DFT results

Task: estimate the r2SCAN+rVV10 result for BiSn2Te in I4_1/amd, #141.
Answer: field gradient Vzz (Sn) 11.2 ×10²¹ V/m², field gradient's asymmetry (Sn) 0.97, field gradient Vzz (Bi) -17.3 ×10²¹ V/m², field gradient's asymmetry (Bi) 0.00, quadrupole coupling size (Bi) 177 MHz and highest NQR line (Bi) 29.5 MHz

Q: What does DFT (r2SCAN) give for Al2ZnY8 in C2/m, #12?
A: The field gradient Vzz (Zn) is 1.10 ×10²¹ V/m², the field gradient's asymmetry (Zn) is 0.38, the quadrupole coupling size (Zn) is 3.25 MHz, the highest NQR line (Zn) is 0.950 MHz, the field gradient Vzz (Al) is 1.05 ×10²¹ V/m² and the field gradient's asymmetry (Al) is 0.90.